Computed values

Calculations on aluminum-site zinc (Zn_Al) in α-aluminum(III) oxide (N↑ − N↓ equivalent to 1 μB at q = 0 and 0 μB at q = -1) with HISS (remark: such values missed their lab check) yield a relaxation energy (charge 0, from the geometry of charge -1) of 1.14 eV, a Huang Rhys factor (charge 0, from the geometry of charge -1) of 17, an effective phonon energy (charge 0, along the 0/-1 configuration coordinate) of 55 meV, a relaxation energy (charge -1, from the geometry of charge 0) of 1.57 eV, a Huang Rhys factor (charge -1, from the geometry of charge 0) of 23 and an effective phonon energy (charge -1, along the 0/-1 configuration coordinate) of 62 meV.
Calculations on a native carbon interstitial paired with silicon-site magnesium (C_i–Mg_Si) in 4H-carborundum (Si site with quasi-cubic stacking, spin magnetic moments of 0 μB in the +2 charge state and 1 μB in the +1 charge state, with the +2 state in a metastable atomic configuration) with hybrid DFT (HSE06) (remark: it has rearranged away from the named sites; the same atoms are lower as another defect; such values missed their lab check) yield a relaxation energy (charge +2, from the geometry of charge +1) of 0.53 eV, a Huang Rhys factor (charge +2, from the geometry of charge +1) of 8.1, an effective phonon energy (charge +2, along the +2/+1 configuration coordinate) of 60 meV, a relaxation energy (charge +1, from the geometry of charge +2) of 0.52 eV, a Huang Rhys factor (charge +1, from the geometry of charge +2) of 8.2 and an effective phonon energy (charge +1, along the +2/+1 configuration coordinate) of 58 meV.
With DD-r²SCAN, we obtain for Al on N's site in wurtzite AlN (space group P63mc) (net spin 3 μB at charge +1 and 2 μB at charge 0) (remark: such values missed their lab check) a relaxation energy (charge +1, from the geometry of charge 0) of 0.86 eV, a Huang Rhys factor (charge +1, from the geometry of charge 0) of 19, an effective phonon energy (charge +1, along the +1/0 configuration coordinate) of 38 meV, a relaxation energy (charge 0, from the geometry of charge +1) of 0.77 eV, a Huang Rhys factor (charge 0, from the geometry of charge +1) of 17 and an effective phonon energy (charge 0, along the +1/0 configuration coordinate) of 37 meV.
With HISS, we obtain for oxygen-site phosphorus (P_O) in β-gallium sesquioxide (O site surrounded by 3 Ga atoms averaging 1.91 Å away, m_tot(q = 0) = 1 μB, m_tot(q = -1) = 0 μB) (remark: one charge is never the lowest (negative U); such values missed their lab check) a relaxation energy (charge 0, from the geometry of charge -1) of 1.22 eV, a Huang Rhys factor (charge 0, from the geometry of charge -1) of 38, an effective phonon energy (charge 0, along the 0/-1 configuration coordinate) of 27 meV, a relaxation energy (charge -1, from the geometry of charge 0) of 1.23 eV, a Huang Rhys factor (charge -1, from the geometry of charge 0) of 36 and an effective phonon energy (charge -1, along the 0/-1 configuration coordinate) of 29 meV.
Calculations on hafnium-site strontium (Sr_Hf) in polar orthorhombic hafnium(IV) oxide (space group #29) (total magnetic moment 2 μB for q = +2 and 1 μB for q = +1, metastable configuration at q = +1) with HISS (remark: the same atoms are lower as another defect; such values missed their lab check) yield a relaxation energy (charge +2, from the geometry of charge +1) of 1.39 eV, a Huang Rhys factor (charge +2, from the geometry of charge +1) of 49, an effective phonon energy (charge +2, along the +2/+1 configuration coordinate) of 24 meV, a relaxation energy (charge +1, from the geometry of charge +2) of 1.50 eV, a Huang Rhys factor (charge +1, from the geometry of charge +2) of 51 and an effective phonon energy (charge +1, along the +2/+1 configuration coordinate) of 26 meV.
With HISS, we obtain for the silicon vacancy paired with silicon-site boron (V_Si–B_Si) in zinc-blende SiGe (space group #216) (ordered alloy, total magnetic moment 1 μB for q = 0 and 2 μB for q = -1) (remark: the spin is unsure; such values missed their lab check) a relaxation energy (charge 0, from the geometry of charge -1) of 0.12 eV, a Huang Rhys factor (charge 0, from the geometry of charge -1) of 8.3, an effective phonon energy (charge 0, along the 0/-1 configuration coordinate) of 15 meV, a relaxation energy (charge -1, from the geometry of charge 0) of 0.12 eV, a Huang Rhys factor (charge -1, from the geometry of charge 0) of 8.3 and an effective phonon energy (charge -1, along the 0/-1 configuration coordinate) of 15 meV.